Computed values

C4Cs3CuIrRb [P3m1]
functional: HSE03
remark: doubtful: it includes the strain energy of another functional's geometry
formation energy referenced to the P-3m1 phases of Rb4IrCuC4 and Cs4IrCuC4: 2.905 meV atom⁻¹